Computed values

trigonal CdTcCl$_6$ (space group P-31m) was studied in r²SCAN+rVV10, where its n(Cd 4d) per atom summed over filled states equals 10, its Cd 4d-band center vs. VBM (occupied states) equals -7.23 eV, its n(Tc 4d) per atom summed over filled states equals 5.1, its Tc 4d-band center vs. VBM (occupied states) equals -2.89 eV, its n(Cl 3p) per atom summed over filled states equals 5.4 and its Cl 3p-band center vs. VBM (occupied states) equals -2.15 eV. Within r²SCAN+rVV10, monoclinic C$_{10}$H$_8$Br$_2$Cl$_2$CuN$_2$ (space group P2$_1$/c) is found to have a n(N 2p) per atom summed over filled states of 3.6, a N 2p-band center vs. VBM (occupied states) of -5.87 eV, a n(H 1s) per atom summed over filled states of 0.7, a H 1s-band center vs. VBM (occupied states) of -6.56 eV, a n(Cu 3d) per atom summed over filled states of 9.3 and a Cu 3d-band center vs. VBM (occupied states) of -2.46 eV. MnAu6In (space group P4/mmm) was studied in r²SCAN, where its n(In 5p) per atom summed over filled states equals 2.5 and its normalized first moment of the occupied In 5p projected density of states about E$_F$ equals -4.21 eV. monoclinic KAc(NH$_2$)$_4$ (space group C2/c) was studied in r²SCAN, where its n(N 2p) per atom summed over filled states equals 4.3, its N 2p-band center vs. VBM (occupied states) equals -2.69 eV, its n(H 1s) per atom summed over filled states equals 0.4 and its H 1s-band center vs. VBM (occupied states) equals -5.63 eV. Within r²SCAN+rVV10, triclinic C$_4$H$_{12}$F$_3$FeN$_2$O$_4$S (space group P-1) is found to have a n(F 2p) per atom summed over filled states of 5.7 and a F 2p-band center vs. VBM (occupied states) of -3.16 eV. monoclinic Sc$_3$ZrTi$_2$N$_6$ (space group C2/m) was studied in r²SCAN, where its n(N 2p) per atom summed over filled states equals 4.2 and its normalized first moment of the occupied N 2p projected density of states about E$_F$ equals -4.68 eV. monoclinic zirconium tungstate (space group C2/m) was studied in r²SCAN+rVV10, where its n(Zr 4d) per atom summed over filled states equals 1.6, its Zr 4d-band center vs. VBM (occupied states) equals -3.28 eV, its n(W 5d) per atom summed over filled states equals 3.1, its W 5d-band center vs. VBM (occupied states) equals -3.79 eV, its n(O 2p) per atom summed over filled states equals 4.8 and its O 2p-band center vs. VBM (occupied states) equals -2.14 eV. tetragonal Ca$_2$Pt$_4$GaGe$_3$ (space group P-4m2) was studied in r²SCAN, where its n(Ge 4s) per atom summed over filled states equals 1.5, its normalized first moment of the occupied Ge 4s projected density of states about E$_F$ equals -9.30 eV, its n(Ge 4p) per atom summed over filled states equals 3.0 and its normalized first moment of the occupied Ge 4p projected density of states about E$_F$ equals -3.96 eV.